compound  space group  system  method  remark  result  expt.
In2NaPS2  I-4m2, #119  -  DFT-r2SCAN  -  V/N 27 Å3/atom  -
CuRh2O4  I41/amd  double counting: following, kelvin: 600  PBEsol+DMFT at 600 K  -  magnetic-ion character at the poorer band edge in DMFT, set to 0 if gapless or if a wide band determines the gap 0.0 %  -
CsHBrCl  Ima2  -  r²SCAN+rVV10  -  V/N 31 Å3/atom  -
Be2(BO3)F  R32  -  DFT-PBE  -  modulus of elasticity in shear 55 GPa; Young's modulus of elasticity 143 GPa  -
CaFeSi  P4/nmm, #129  -  DFT-r2SCAN  -  formation energy -0.4 eV/atom  -
LuSnZr  Pnma, #62  -  DFT-r2SCAN  -  modulus of elasticity in shear 42 GPa; Young's modulus of elasticity 108 GPa  -
MnN2Th  P3_121, #152  -  DFT-r2SCAN  -  decomposition energy (negative if stable) 162 meV per atom  -
MgNa2O2  P-3m1, #164  -  DFT-PBE  -  V/N 15 Å3/atom  -
Au3InNa2  Pmna, #53  -  DFT-r2SCAN  -  ρ_calc 9.80 g/cm³; decomposition energy (negative if stable) 5 meV per atom; energy of cohesion 2.86 eV/atom; D(E_F) 0.29 per eV per atom  -
B2FeO4  I-42d, #122  -  r²SCAN+U  the magnetic order is undecided  largest local moment 3.49 Bohr magnetons; saturation magnetization 0.24 T; ferromagnetic stabilization energy relative to the lowest competing magnetic order -2 meV per magnetic atom  -
AsBaNa  P4/nmm, #129  -  a fit to the RPA's screening (on r²SCAN's bands)  -  screening parameter 1.11 Å⁻¹  -
K2Mg2O9W2  P321, #150  -  r²SCAN+rVV10  -  modulus of elasticity in shear 40 GPa; Young's modulus of elasticity 104 GPa  -
BIrNi  Fdd2, #43  -  DFT-r2SCAN  -  V/N 11 Å3/atom  -
KLaPt2O6  C2/m  -  r²SCAN+rVV10  -  V/N 17 Å3/atom  -
Li2Mn3O12Te2  R-3, #148  -  DFT-r2SCAN  -  V/N 11 Å3/atom  -
B4Be2Ti5  P-4m2, #115  -  DFT-r2SCAN  -  modulus of elasticity in shear 155 GPa; Young's modulus of elasticity 358 GPa  -
Rb2O  Pnma  -  DFT-r2SCAN  -  ρ_calc 4.35 g/cm³; decomposition energy (negative if stable) 18 meV per atom; energy of cohesion 2.49 eV/atom  Rb2O (Fm-3m): cohesive energy 743 kJ/mol (atomization energy of the solid, per formula unit); Rb2O (cubic, Fm-3m): density 4 g/cm³ (298 K)
TaNSe  P4/nmm  -  r²SCAN+rVV10  -  formation energy -1.0 eV/atom  -
Ca2MgMn6P6  R-3, #148  -  r²SCAN+rVV10  -  V/N 19 Å3/atom  -
Be4In5Ir3S16  P2_1/c, #14  -  r²SCANh  -  calculated E_gap 2.2 eV  -
CoGeNb  Pnma, #62  -  DFT-r2SCAN  -  V/N 14 Å3/atom  -
Cu3Gd4Mg2  Cmmm, #65  -  DFT-r2SCAN  -  ρ_calc 6.69 g/cm³; decomposition energy (negative if stable) 30 meV per atom; energy of cohesion 3.60 eV/atom; D(E_F) 0.75 per eV per atom  -
Cs2F5KTl2  P4_2/m, #84  -  DFT-HSE06  -  calculated minimum direct energy gap 4.84 eV  -
CdH6LuRu  F-43m, #216  -  DFT-PBEsol  -  magnetization M 0.0 Bohr magnetons per atom  -